First-principles data

r²SCAN predicts that Y11In6Ge4 (I4/mmm) has a volume of 25.7 Å³ per atom.

HSE gives AuSbSe (C2/c) a calculated least direct gap of 0.81 eV, a calculated band gap with spin-orbit coupling of 0.41 eV and a calculated least direct gap with spin-orbit coupling of 0.79 eV.

r²SCAN gives V₉Cr₃B₈ (No. 10) a states at the Fermi level of 0.33 per eV per atom.

r²SCAN predicts that Tl3Mn2PaS6 (C2/m) has a largest spin moment within a sphere of 4.34 μB.